Calculated properties

Crystal; Symmetry; Case; Functional; Remark; Result
Hf on Si's site near the interface of monoclinic HfO2(001) on amorphous SiO2; -; 1.6 Å into the amorphous SiO2 from interface 2, at a site bonded to 4 O; r²SCAN; "one site in one model; includes a wider rearrangement of the stack; its depth differs with its charge; the same calculation in HSE06 missed its lab check"; U_eff = E(q+1) + E(q−1) − 2E(q) at q = 0 5.81 eV
gas-phase dissociative electron attachment e⁻ + RhCp(NCMe) → RhCp⁻ + MeCN; -; NCMe: acetonitrile; PBE0-D3(BJ)//ωB97X-D3(BJ); not checked against measurements; thermochemical reaction threshold ΔE(0 K) 0.96 eV
gaseous Cu(acac)(CO); -; name: (acetylacetonato)(carbonyl)copper; G0W0@ωB97X-D3(BJ)//ωB97X-D3(BJ); not checked against measurements; "ionization energy of occupied level 7, counted from the highest, degenerate levels grouped 10.8 eV; ionization energy of occupied level 8, counted from the highest, degenerate levels grouped 10.9 eV; ionization energy of occupied level 9, counted from the highest, degenerate levels grouped 12.3 eV; ionization energy of occupied level 10, counted from the highest, degenerate levels grouped 12.9 eV; ionization energy of occupied level 11, counted from the highest, degenerate levels grouped 13.5 eV; ionization energy of occupied level 12, counted from the highest, degenerate levels grouped 13.7 eV"
unsupported 6-cation-layer HfO2 (-111) slab cleaved from the monoclinic P21/c phase; -; bare, doped with 1 Be for Hf and 1 O vacancy per 44 Å² cell, dopants in the second cation layer; LDA on r2SCAN+rVV10 geometries; "not checked against measurements; includes a move of the O vacancy to the surface"; "E_sol(Be) per Be, wurtzite BeO absorbed, monoclinic HfO2 expelled 2.578 eV per Be; doping-induced shift of the dopant-side vacuum level relative to the far-side vacuum level -0.28 eV"
hydrogen interstitial (H_i) in a-In-Ga-Sn-O with In:Ga:Sn = 4:1:1; -; 155-atom sample no. 6; HISS + transition-state theory with r2SCAN prefactors; "a learned potential made the glass; the activation energy is too high, to judge by measurements on In-Ga-Zn oxides"; "activation energy Ea for diffusion of the defect with charge +1 between 100 and 400 °C 1.60 eV; log10 of the pre-exponential factor of the diffusion coefficient in cm²/s, q = +1, from 100 to 400 °C -1.2"
cubic copper; Fm-3m; Ni-B pair (Ni on Cu's site and interstitial B), 108-site supercell; PBEsol on rescaled r2SCAN geometries; "not checked against measurements; the lone B has another site of nearly the same energy; only an order of magnitude, with no vibrational entropy"; "log₁₀ Keq for the pairing reaction X + Y ⇌ XY at 100 °C (dilute limit, concentrations normalized per host atom) 6.8; log₁₀ Keq for the pairing reaction X + Y ⇌ XY at 400 °C (dilute limit, concentrations normalized per host atom) 4.1"
Si-terminated Mo3Si(110) with 14.8 H per nm² preadsorbed plus a further adsorbed H atom; -; 1.35 nm² cell; rev-vdW-DF2; -; "net adsorbate charge (Bader partitioning of the electron density) -0.60 e; work function change upon adsorption, ΔΦ -0.07 eV; highest harmonic vibrational frequency of the adsorbate 2064 cm⁻¹"
Ge dangling bond bonded to two Si atoms and one Ge atom near the interface between SiO2 and fully relaxed Si0.5Ge0.5(001); -; 0.5 Å into the Si0.5Ge0.5 from interface 2, total charge 0, reaction: Ge-H + H′2 → Ge-H′ + HH′; r2SCAN+rVV10 + transition-state theory with a kT/h prefactor; "one path at one site in one model; the same calculation in HSE06 missed its lab check"; "log10(k_forward [s⁻¹]), ZPE included, at 125 °C -13.9; log10(k_forward [s⁻¹]), ZPE included, at 400 °C -2.7; log10(k_rev/s⁻¹) with zero-point energy correction at 125 °C -13.9; log10(k_rev/s⁻¹) with zero-point energy correction at 400 °C -2.7"
Cu at the coincidence boundary between Mo (110) and hexagonal wurtzite AlN (000-1) terminated by N; -; substituting on the most compressed Mo site, one solute atom per 0.84 nm², matched at 6:5 surface cells, rotated by 19.5°, AlN strained by 1.4% and -0.6%; r²SCAN; "not checked against measurements; an idealized interface, with no sites tried inside the AlN"; segregation energy relative to a substitutional site in bulk Mo (negative = favorable segregation) -0.82 eV
InP; P63mc; wurtzite structure, in tension along [10-10], other stresses relaxed; r²SCAN; -; "volume strain εV in tension at ε = 1% 0.5 %; volume strain εV in tension at ε = 2.5% 1.2 %; volume strain εV in tension at ε = 5% 2.4 %; volume strain εV in tension at ε = 7.5% 3.6 %; volume strain εV in tension at ε = 10% 4.9 %; volume strain εV in tension at ε = 12.5% 6.2 %"
the second transition state in the aqueous cleavage of the In-As bond of In(OH)2(H2O)-AsH2 (a cluster model of InAs) by HF; -; "6 further explicit waters, etchant at 1 mol/L, a path on which the metal first binds the new group; at this point: In-F forms"; ωB97M-V/SMD//B3LYP-D4; -; "In–As(leaving group) Wiberg bond index 0.62; IAO charge on the central In atom 1.43 e; charge of the departing As atom in the intrinsic atomic orbital basis 0.35 e; forming-bond In–F Wiberg index 0.07"
N_O substitutional defect near the SiO2/Al0.25Ga0.75N interface, polar-face model; -; 5.5 Å into the amorphous SiO2 from interface 2, the N face, (000-1), of Al0.25Ga0.75N against SiO2, at a site bonded to 2 Si; r²SCAN; "one site in one model; not converged with the cell's size; the same calculation in HSE06 missed its lab check"; U_eff = E(q+1) + E(q−1) − 2E(q) at q = +1 0.92 eV
silicon; -; substitutional Au next to substitutional B, in its lowest form at each charge; HSE; "the spin is unsure; the pair may not be bound; a charge isn't stable at this strain"; ΔEf at -2% biaxial strain in the (001) plane, lowest-energy defect orientation, q = -1, EF = E_VBM -332 meV
amorphous Ga-Zn oxide (Ga:Zn = 5:1); -; "O atom (bonded to 2 Ga; to 3 Ga without the defect; 3.92 Å from the defect) at an O vacancy holding one H (charge -1; as H on metal; the missing O was bonded to 2 Ga and 2 Zn; nearest metals Zn at 1.6 Å, Ga at 1.8 Å, Ga at 2.1 Å, Zn at 2.2 Å and Ga at 3.2 Å)"; HSE06 on r2SCAN geometries; "such values missed their lab check; a learned potential made the glass; metals trap two of the electrons; the sign means little, as η is near 1"; C_Q(¹⁷O) -5.80 MHz
O vacancy near the SiO2/4H-SiC(11-20) interface; -; 1.2 Å into the amorphous SiO2 from interface 1, total charge 0, reaction: Si-Si + H2 → Si-H + H-Si; r2SCAN + transition-state theory with a kT/h prefactor; "one path at one site in one model; not checked against measurements"; "log10(k_forward [s⁻¹]), ZPE included, at 125 °C -7.2; log10(k_forward [s⁻¹]), ZPE included, at 400 °C 1.3; log10(k_rev/s⁻¹) with zero-point energy correction at 125 °C -13.7; log10(k_rev/s⁻¹) with zero-point energy correction at 400 °C -2.6"
amorphous multicomponent oxide with In, Ga and Zn cations in a mole ratio of 10:1:1; -; In atom (bonded to 6 O at 2.12 to 2.23 Å), defect-free, quenched sample 5; r2SCAN with semicore states; "such values missed their lab check, which had only other elements; a learned potential made the glass"; ¹¹⁵In C_Q 121 MHz